DFT results

- triclinic C15H17FN2O2 (P-1): r²SCAN+rVV10 shifted to the HSE06 gap refractive index n (λ → ∞) 1.75, electronic part of the relative permittivity (εel) 3.07, refractive index n (λ = 589 nm) 1.80, static electronic birefringence 0.316, birefringence value (Δn) at λ = 589 nm 0.371, Abbe value 19